Formula	Symmetry	Method	Bandgap difference (lowest direct − fundamental, DD-r2SCANH) [eV]
stibiotantalite (TaSbO4)	-	DD-r²SCANH with spin-orbit coupling	0.00
tetragonal LiCa2C3H	P4/mbm	DD-r²SCANH	0.39
tetragonal LuPaO4	P4/mmm	DD-r²SCANH with spin-orbit coupling	0.25
K3S3Cl	Ama2	DD-r²SCANH	0.01